Calculated properties

| crystal | symmetry | system | theory | remark | result |
|---|---|---|---|---|---|
| Ru | P6_3/mmc | vacancy-mediated Hf diffusion, replacing ruthenium, with a ruthenium-site vacancy as its partner | optB86b-vdW on r2SCAN geometries | not checked against measurements | migration barrier (in all three dimensions) 2.22 eV; top of the highest hop in which the guest moves (above the lowest guest-vacancy pair) 0.63 eV; solute-vacancy binding energy (positive if they attract) 0.36 eV |
| polar orthorhombic (Pca21) HfO2 with Ba on 3.12% of the cation sites and compensating vacancies on 1.56% of the O sites | - | (001) growth plane, -3% biaxial strain, disorder represented by a single quasi-random Hf31BaO63 supercell | DFT (r2SCAN) | not checked against measurements | lattice constant a 5.111 Å; lattice constant b 4.882 Å; lattice constant c 5.189 Å |